Simulation summary

r²SCAN+U+rVV10 gives Ag1 Cl3 Co1 (space group C2/c) a volume of 23.4 Å³/atom.

r²SCAN+U gives Cd1 Cs1 F6 Mo1 (space group Imma) a nearest neighbours (Mo–F) of 2.05 Å, a nearest neighbours (Cd–F) of 2.18 Å and a nearest neighbours (Cs–F) of 3.11 Å.

r²SCAN predicts that orthorhombic perovskite YGaO₃ has an electron density of states mass of 0.48 m_e, an effective density of conduction states at 300 K of 8.2e+18 per cm³, a distance to the next conduction band of 1.67 eV, a hole mass of 3.8 m_e, a hole density of states mass of 4.8 m_e and an effective density of valence states at 300 K of 2.7e+20 per cm³.

r²SCAN gives Al1 Pd2 Zn1 (space group P4/mmm) a quadrupole coupling size (Zn) of 1.55 MHz, a highest NQR line (Zn) of 0.465 MHz and a field gradient Vzz (Al) of -0.01 ×10²¹ V/m².